Simulation summary

| crystal | symmetry | system | functional | result |
|---|---|---|---|---|
| Pd2Pt4Ge3 | Amm2, no. 38 | - | PET-OMAD-S (machine-learned potential) | formation energy -0.44 eV per atom |
| Ga5AlAs5Sb | P3m1, no. 156 | - | PET-OMat-S (machine-learned potential) | bulk modulus 56 GPa |
| (100) AlNO4 surface | I-4, no. 82 | 9.2 Å slab | PBE0@PBE | ionization potential 9.18 eV |
| (11-20) CdZnSSe surface | R3m, no. 160 | 4.1 Å slab | PBE | mean distance to the nearest neighbour 2.372 Å; distance between the film's outermost nuclei 2.812 Å; shortest distance between two atoms 2.269 Å |
| Sn3GeSi2N8 | Pm, no. 6 | neutral Sn vacancy (site 2 of 3), supercell size: 28 atoms | PBE | net spin moment of the cell 4 μB; largest spin moment on one atom 0.295 μB |
| MoSi4C5 | P3m1 | neutral C-on-Si antisite (site 2 of 4), 40-atom cell, from the pure elements | MACE-MPA-0 (machine-learned potential) | formation energy 3.88 eV |
| (100) IrNiSi2 surface | Pmn2_1, no. 31 | 7.0 Å slab | LDA | work function 4.89 eV |
| SnGeSeTe | Pmc2_1, no. 26 | - | PBE0@PBE | theoretical smallest direct gap 1.757 eV |
| Si7Ge | Cm, no. 8 | Ga substitutional on Ge, 1/4 substitution | PBEsol | theoretical gap between filled and empty levels 0.000 eV |
| Al2Cd | I4/mmm, no. 139 | - | PBE | density of states within about 0.4 eV of the Fermi level 0.413 states/eV per atom |
| LiSrSb | Pnma, no. 62 | - | PBE0@PBE | theoretical smallest direct gap 1.740 eV |
| AlTaO4 | - | (001) surface slab, thickness ~10 Å, Te replacing the outermost O atoms | HSEsol | theoretical smallest direct gap 0.638 eV |
| (11-20) GaAl2AsSb2 surface | P3m1, no. 156 | 4.3 Å slab | PBE | mean distance to the nearest neighbour 2.536 Å; distance between the film's outermost nuclei 2.917 Å; shortest distance between two atoms 2.421 Å |
| TiTa2NbC4 | P2/m, no. 10 | - | PBE | lattice constant a 5.445 Å; lattice constant b 3.146 Å; lattice constant c 5.452 Å; β of the conventional cell 109.5 ° |
| MoReS2Te2 | Imm2, no. 44 | neutral S vacancy (next to 2 Mo and 1 Re), 24-atom cell, μ_i = μ_i(pure element) | PBEsol | formation energy 3.89 eV |
| Ti2N2O | Cc, no. 9 | - | MACE-MPA-0 (machine-learned potential) | volume 10.7 Å³ per atom |